We ran DFT (LDA) on BiSb3Se3Te3 in R3m (remark: doubtful: it includes the strain energy of another functional's geometry) and found that its ΔEf is -0.21 eV atom⁻¹. We ran revTPSS on In3B5As8 in Pm (remark: doubtful: it includes the strain energy of another functional's geometry) and found that its ΔEf is 0.25 eV atom⁻¹. We ran WC on CdPbO3 in R32 (remark: doubtful: it includes the strain energy of another functional's geometry) and found that its ΔEf is -0.99 eV atom⁻¹. We ran DFT-r2SCAN on cubic CdPtSi in F-43m, #216 and found that its ΔEf is -0.20 eV atom⁻¹. We ran PET-OMat-S (machine-learned potential) on LiBaGaP2 in I-4m2 and found that its ΔEf is -0.81 eV atom⁻¹. When rhombohedral titanium monosulphide (TiS) in R-3m, #166 is calculated with DFT-PBEsol, the ΔEf is -1.49 eV atom⁻¹. Measurements on TiS (NiAs type, P63/mmc) find a formation enthalpy of -271.96 kJ/mol (298 K). When hexagonal Pb3C2Ge in P6_3mc, #186 is calculated with DFT (LDA) (remark: doubtful: it includes the strain energy of another functional's geometry), the ΔEf is 1.23 eV atom⁻¹. When trigonal ReWS2Te2 in P3m1, #156 is calculated with optB86b-vdW, the ΔEf is -0.26 eV atom⁻¹.